With r2SCAN, we obtain for an O atom (bonded to 3 In and 1 Zn; to 4 In without the defect; 2.43 Å from the defect) at an O vacancy holding two H (charge 0; as two H on metals; the missing O was bonded to 3 In; nearest metals In at 1.9 Å, In at 2.1 Å, In at 2.3 Å, In at 3.1 Å and Ga at 3.4 Å) in amorphous InGaZnO_x (In/Ga/Zn molar ratio 2/1/1) (remark: not checked against measurements; a learned potential made the glass; with the core hole its sign may differ) an O 1s XPS binding energy shift (initial-state approximation) referenced to the mean of all O sites in the defect-free film of -0.16 eV and an O 1s binding energy shift in the initial-state approximation, relative to the same atom without the defect of -0.46 eV.
With rev-vdW-DF2//r²SCAN+rVV10, we obtain for the reaction H(g) + CH3* → CH4(g) (abstraction by a radical) at a surface Si atom at a step's edge on otherwise H-covered 4H-SiC(000-1) with bilayer steps (a neighbouring Si bears H, 2.62 nm² cell) (remark: r2SCAN+rVV10 missed its lab check on barriers) a transition-state energy relative to the adsorbed state of 0.67 eV, an apparent activation energy (TS relative to the separated reactants) of 0.57 eV, a backward barrier from the adsorbed products of 1.95 eV and an overall activation energy, largest rise from any state to a later one, with desorption included of 0.67 eV.
With r²SCAN with a full core hole, we obtain for the O atom (of those within 4 Å) whose 1s level changes most at an O vacancy (charge +2) in amorphous In-Ga-Zn oxide (In:Ga:Zn = 5:1:3) (remark: such values missed their lab check; a learned potential made the glass; some sites aren't minima in HSE06; some sites include a lasting rearrangement of the glass) an average defect-induced shift in the oxygen K-edge absorption onset over 27 sites, each referenced to the same atom without the defect of -0.20 eV, an edge-onset shift ΔE in the O K-edge absorption spectrum versus the same atom in the defect-free host, lowest of 27 sites of -0.90 eV, a shift of the O K-edge absorption threshold with respect to the same atom in the absence of the defect, maximum across 27 sites of 0.56 eV, a 1σ width of the distribution of O K-edge absorption onset shifts over 27 sites of 0.38 eV, a site-averaged O K-edge onset shift ΔE_onset for O bonded to 2 In and 2 Zn (6 sites, relative to the same atom in the defect-free cell) of -0.33 eV and a site-averaged O K-edge onset shift ΔE_onset for O bonded to 3 In and 1 Zn (5 sites, relative to the same atom in the defect-free cell) of -0.01 eV.
Calculations on formation of cyclo[CH(SiI₂)CHCHCHCH]* and I* from cyclo[CH(SiI₃)CHCHCHCH]* on the CoSi₂(110) facet with Co/Si termination with r²SCAN+rVV10//rev-vdW-DF2 (remark: not checked against measurements) yield a reaction energy with each species adsorbed separately of -1.71 eV.
With r2SCAN, we obtain for an O atom (bonded to 1 In and 2 Ga; 3.18 Å from the defect) at interstitial H (charge -1; as H on metal; nearest metals Ga at 1.6 Å, Ga at 2.3 Å, Ga at 2.4 Å, Ga at 2.8 Å and Ga at 3.0 Å) in amorphous In-Ga oxide (In:Ga = 1:5) (remark: not checked against measurements; a learned potential made the glass; usually not the lowest form at this charge; without the cell's charged background, about 0.2 eV higher per unit of positive charge; with the core hole its sign may differ) an O 1s XPS binding energy shift (initial-state approximation) referenced to the mean of all O sites in the defect-free film of -0.77 eV and an O 1s binding energy shift in the initial-state approximation, relative to the same atom without the defect of -0.02 eV.
Calculations on the reaction Ni(CH3CH(CH2)CH3)Cl* → NiCl* + CH3CH(CH2)CH3* on Al-terminated Ni2Al3(10-11) with rev-vdW-DF2 yield a Ni–C distance in the transition state, breaking bond of 2.50 Å, a magnitude of the imaginary vibrational wavenumber at the saddle point, slab kept rigid of 59 cm-1, a net adsorbate charge at the transition state from Bader analysis of -2.84 e and a ΔE_ZPE‡ for the forward reaction of 0.00 eV.
Calculations on yttrium and tantalum co-doped HfO₂, antipolar orthorhombic phase (Pbca), at 6.25% and 6.25% of cation sites, respectively (clamped to the polar phase's (001) plane at +2% biaxial strain, in its own lowest orientation, one quasi-random Hf28Y2Ta2O64 cell) with r2SCAN (remark: not checked against measurements) yield a min(a_pc, b_pc, c_pc) of 4.942 Å, a second-longest pseudocubic lattice parameter of 5.143 Å and a longest pseudocubic lattice constant of 5.360 Å.
Calculations on an O atom (bonded to 4 Zn; 2.57 Å from the defect) at an O vacancy holding one H (charge -1; as H on metal; the missing O was bonded to 2 In and 2 Zn; nearest metals Zn at 2.0 Å, In at 2.0 Å, Zn at 2.2 Å, In at 2.4 Å and Zn at 3.1 Å) in amorphous In-Ga-Zn oxide (In:Ga:Zn = 5:1:6) with r2SCAN (remark: such values missed their lab check; a learned potential made the glass; it may ionize in a larger cell; metals trap two of the electrons, and in HSE06 such forms are almost never as stable as charge +1) yield a NQCC C_Q for ¹⁷O of -2.25 MHz and an EFG asymmetry parameter η of 0.38.
Calculations on CCHCHCCCHCHC adsorbed on the Ir (100) facet with rev-vdW-DF2 yield a minimum adsorbate–surface C–Ir distance of 1.86 Å and a maximum C-C bond length within the adsorbate of 1.47 Å.
With r2SCAN, we obtain for the Al_Si–Al_Si defect pair in nickel monosilicide in Pnma (MnP type structure, 96-site supercell, 3.28 Å apart, on lattice sites 3.33 Å apart, sharing 2 host neighbours) an off-centre shift Δr of Al (min. of 2 unique values) of 0.07 Å and an off-center displacement of Al (higher of 2 different values) of 0.13 Å.
With r²SCAN+rVV10, we obtain for an O atom (in ClH2NOV; bonded to V; accepting 2 H bonds from O) of the adsorbed product of the step O-VOCl2* + NH3 → O-VOCl(NH2)* + HCl (earlier: VOCl3 binds at O-H and loses Cl as HCl) on α-cristobalite SiO2(101) with 4.9 single silanols per nm² (coverage 0.61 per nm²) (remark: the product may have lower forms) an O–V bond length of 1.60 Å, a shortest H-bond length H···A (accepted from O) of 1.83 Å and a z coordinate relative to the highest non-hydrogen atom of the slab without adsorbate of 1.3 Å.
Calculations on oxygen interstitial close to the amorphous Al₂O₃/amorphous InGa₃Zn₂O₈ interface (2.4 Å into the amorphous Al2O3 from interface 1, bonded to 3 Al + 1 O at charge 0, bonded to 4 Al at charge -2) with TASK (remark: one site in one model; the same calculation in HSE06 missed its lab check) yield a U_eff (q = -1) of 0.07 eV.
With HSE06, we obtain for Ba on Hf's site next to interstitial Cu in monoclinic HfO2 in P21/c (in its lowest form at each charge) (remark: the supercell may bias an open shell's anisotropy; it may have changed its form; not checked against measurements) a formation enthalpy change of the defect in charge state 0 with -2% equibiaxial strain in the (001) plane of 940 meV.
Calculations on thermal ALD of W on W(110) using WCl₆ and N₂H₄ (doses: 10 Pa for 2 s then 100 Pa for 10 s, with 5 s purges) with a mean-field microkinetic model on r²SCAN+rVV10//rev-vdW-DF2 (worse than guessing on published processes) (remark: this model missed its lab check; saturation is unsure, as dense layers rebuild the surface; no growth of W, with solid W2N favoured; that may be false, as this functional puts deposition too far uphill) yield a net areal density of W atoms added per cycle at 300 °C of 0.00 atoms/nm².
With r2SCAN, we obtain for an N dangling bond (backed by two Al and one Ga) with O in place of the N near the interface of Si3N4 on the polar faces of Al0.25Ga0.75N (1.0 Å into the Al0.25Ga0.75N from interface 2, the N face, (000-1), of Al0.25Ga0.75N against Si3N4) (remark: one site in one model; not checked against measurements) a ΔE of passivation with O₂ and N₂ molecular references at E_F = E_midgap(Al₀.₂₅Ga₀.₇₅N), negative = exothermic of -4.18 eV.
Calculations on a Ga atom (bonded to 4 O; 2.90 Å from the defect) at an O vacancy (charge 0; the missing O was bonded to 3 Ga; nearest metals Ga at 1.5 Å, Ga at 1.5 Å, Ga at 2.4 Å, Ga at 2.9 Å and Ga at 3.3 Å) in amorphous GaZnO_x (Ga/Zn = 5/1) with LAK on r²SCAN geometries (remark: such values missed their lab check; a learned potential made the glass) yield a ⁷¹Ga C_Q of 28.3 MHz.